First-principles data

NpSc2Tl2S6 (C2/m, No. 12)
functional: r²SCAN+rVV10
average Bader charge of Tl: 0.65 e
average Bader charge of Sc: 1.87 e
average Bader charge of Np: 2.02 e
average Bader charge of S: -1.18 e

Ni4ScBaP4 (P4/mmm, No. 123)
functional: r²SCAN
average Bader charge of Ba: 1.31 e
average Bader charge of Sc: 1.62 e
average Bader charge of Ni: 0.03 e
average Bader charge of P: -0.76 e